Relaxed structures from a DFT study of these cases:
- Hf in place of one Al atom in the top plane of the Al/Ru-terminated RuAl(110) surface
- Hf in place of one Al atom 2.1 Å below the Al/Ru-terminated RuAl(110) surface
- Hf in place of one Al atom 4.2 Å below the Al/Ru-terminated RuAl(110) surface

They can include metastable forms, forms that only their symmetry keeps from distorting, and reference structures, such as a clean host or a free molecule. Many lattices were held, and may come from another functional. Learned potentials proposed many of the starting structures, and made any amorphous part.

A slab (35 Al, 1 Hf and 36 Ru atoms), relaxed in rev-vdW-DF2 with the first 24 atoms held:
72
Lattice="8.9748 0 0 -2.9916 8.4615 0 0 0 24.1" pbc="T T F"
Ru 4.487 0 5.5
Al 1.994 0.705 5.5
Ru -0.499 1.41 5.5
Al 5.983 2.115 5.5
Ru 3.49 2.821 5.5
Al 0.997 3.526 5.5
Ru -1.496 4.231 5.5
Al 4.986 4.936 5.5
Ru 2.493 5.641 5.5
Al 0 6.346 5.5
Ru -2.493 7.051 5.5
Al 3.989 7.756 5.5
Al 0 0 7.615
Ru 6.482 0.705 7.615
Al 3.989 1.41 7.615
Ru 1.496 2.115 7.615
Al -0.997 2.821 7.615
Ru 5.485 3.526 7.615
Al 2.992 4.231 7.615
Ru 0.499 4.936 7.615
Al -1.994 5.641 7.615
Ru 4.487 6.346 7.615
Al 1.994 7.051 7.615
Ru -0.499 7.756 7.615
Al 1.996 0.702 9.709
Ru -0.497 1.41 9.721
Al 5.984 2.112 9.711
Ru 3.49 2.82 9.722
Al 0.996 3.529 9.711
Ru 7.478 4.231 9.72
Al 4.984 4.939 9.709
Ru 2.491 5.643 9.729
Al 0.001 6.347 9.713
Ru -2.493 7.051 9.719
Al 3.988 7.756 9.713
Ru 1.497 8.459 9.729
Ru 6.482 0.7 11.836
Al 3.992 1.416 11.84
Ru 1.497 2.111 11.817
Al -0.997 2.821 11.834
Ru 5.484 3.53 11.817
Al 2.99 4.224 11.84
Ru 0.499 4.942 11.836
Al -1.994 5.649 11.835
Ru 4.482 6.344 11.835
Ru -0.493 7.759 11.835
Al 5.983 8.454 11.835
Al 1.995 7.051 11.858
Al 1.991 0.714 13.916
Ru 8.475 1.403 13.93
Al 5.981 2.128 13.909
Al 1.001 3.513 13.909
Ru -1.493 4.238 13.931
Al 4.991 4.927 13.916
Ru -2.493 7.052 13.944
Ru 4.487 0.009 13.973
Ru 3.491 2.82 13.955
Ru 2.495 5.633 13.972
Al 0.002 6.351 13.955
Al 3.988 7.752 13.955
Ru 6.468 0.781 16.046
Ru 1.483 2.112 16.03
Al -0.996 2.82 16.035
Ru 5.5 3.529 16.03
Ru 0.514 4.86 16.045
Ru 4.548 6.29 16.046
Ru -0.558 7.814 16.045
Al 8.923 0.007 16.059
Al 3.968 1.445 16.106
Al 3.015 4.196 16.105
Al -1.941 5.636 16.059
Hf 1.995 7.052 16.199

A slab (35 Al, 1 Hf and 36 Ru atoms), relaxed in rev-vdW-DF2 with the first 24 atoms held:
72
Lattice="8.9748 0 0 -2.9916 8.4615 0 0 0 24.1" pbc="T T F"
Ru 4.487 0 5.5
Al 1.994 0.705 5.5
Ru -0.499 1.41 5.5
Al 5.983 2.115 5.5
Ru 3.49 2.821 5.5
Al 0.997 3.526 5.5
Ru -1.496 4.231 5.5
Al 4.986 4.936 5.5
Ru 2.493 5.641 5.5
Al 0 6.346 5.5
Ru -2.493 7.051 5.5
Al 3.989 7.756 5.5
Al 0 0 7.615
Ru 6.482 0.705 7.615
Al 3.989 1.41 7.615
Ru 1.496 2.115 7.615
Al -0.997 2.821 7.615
Ru 5.485 3.526 7.615
Al 2.992 4.231 7.615
Ru 0.499 4.936 7.615
Al -1.994 5.641 7.615
Ru 4.487 6.346 7.615
Al 1.994 7.051 7.615
Ru -0.499 7.756 7.615
Al 1.998 0.705 9.714
Ru -0.496 1.409 9.726
Al 5.979 2.127 9.699
Ru 3.488 2.821 9.724
Al 0.997 3.526 9.714
Ru -1.494 4.23 9.724
Al 4.991 4.924 9.699
Ru 2.491 5.642 9.726
Al -0.003 6.346 9.714
Ru -2.492 7.054 9.727
Al 3.989 7.756 9.707
Ru 1.495 8.458 9.727
Ru 6.469 0.739 11.791
Al 3.976 1.417 11.844
Ru 1.491 2.115 11.836
Al -0.993 2.833 11.843
Ru 5.485 3.526 11.849
Al 2.988 4.218 11.844
Ru 0.504 4.936 11.836
Al -1.981 5.634 11.843
Ru 4.501 6.312 11.791
Ru -0.498 7.756 11.84
Al 0.001 0 11.851
Al 1.994 7.05 11.851
Al 1.981 0.726 13.945
Al 0.014 6.324 13.944
Ru 4.421 0.01 13.968
Ru -0.465 1.461 13.972
Al 5.984 2.1 13.952
Ru 3.503 2.827 13.96
Al 0.997 3.525 13.954
Ru 7.467 4.223 13.959
Al 4.986 4.95 13.952
Ru 2.46 5.59 13.973
Ru -2.426 7.04 13.967
Hf 3.989 7.756 14.008
Ru 5.485 3.525 16.022
Ru -0.498 7.755 16.048
Al 3.967 1.421 16.089
Ru 1.484 2.096 16.064
Al -0.981 2.857 16.101
Al 2.977 4.194 16.101
Ru 0.511 4.953 16.064
Al -1.971 5.629 16.088
Al 2.009 7.065 16.132
Al 5.97 8.446 16.131
Ru 6.463 0.78 16.165
Ru 4.508 6.271 16.165

A slab (35 Al, 1 Hf and 36 Ru atoms), relaxed in rev-vdW-DF2 with the first 24 atoms held:
72
Lattice="8.9748 0 0 -2.9916 8.4615 0 0 0 24.1" pbc="T T F"
Ru 4.487 0 5.5
Al 1.994 0.705 5.5
Ru -0.499 1.41 5.5
Al 5.983 2.115 5.5
Ru 3.49 2.821 5.5
Al 0.997 3.526 5.5
Ru -1.496 4.231 5.5
Al 4.986 4.936 5.5
Ru 2.493 5.641 5.5
Al 0 6.346 5.5
Ru -2.493 7.051 5.5
Al 3.989 7.756 5.5
Al 0 0 7.615
Ru 6.482 0.705 7.615
Al 3.989 1.41 7.615
Ru 1.496 2.115 7.615
Al -0.997 2.821 7.615
Ru 5.485 3.526 7.615
Al 2.992 4.231 7.615
Ru 0.499 4.936 7.615
Al -1.994 5.641 7.615
Ru 4.487 6.346 7.615
Al 1.994 7.051 7.615
Ru -0.499 7.756 7.615
Ru 4.488 0 9.741
Al 1.991 0.691 9.714
Ru -0.493 1.413 9.729
Al 5.999 2.107 9.715
Ru 3.507 2.781 9.684
Al 0.997 3.525 9.722
Ru -1.495 4.231 9.735
Al 4.987 4.937 9.722
Ru 2.477 5.681 9.685
Al -0.014 6.355 9.715
Ru 6.477 7.049 9.729
Al 3.993 7.772 9.714
Al 0.001 0.001 11.86
Ru 6.482 0.704 11.857
Al 3.998 1.405 11.875
Ru 1.472 2.056 11.857
Al -0.976 2.803 11.861
Ru 5.555 3.504 11.855
Hf 2.993 4.231 11.863
Ru 0.431 4.958 11.856
Al 6.961 5.659 11.861
Ru 4.514 6.407 11.857
Al 1.987 7.057 11.876
Ru -0.496 7.758 11.858
Ru 4.49 0 13.99
Al 1.996 0.687 13.986
Ru -0.488 1.411 13.974
Al 6 2.106 13.982
Ru 3.507 2.782 14.04
Al 0.994 3.527 13.976
Ru -1.494 4.231 13.967
Al 4.994 4.937 13.975
Ru 2.481 5.68 14.041
Al -0.013 6.357 13.983
Ru 6.476 7.052 13.975
Al 3.992 7.776 13.985
Al 0.003 0 16.091
Ru 6.487 0.713 16.089
Al 3.992 1.391 16.145
Ru 1.496 2.119 16.075
Al -0.997 2.828 16.08
Ru 5.482 3.523 16.079
Al 2.994 4.231 16.128
Ru 0.507 4.941 16.08
Al -1.99 5.636 16.08
Ru 4.492 6.344 16.074
Al 1.996 7.072 16.145
Ru -0.498 7.75 16.09
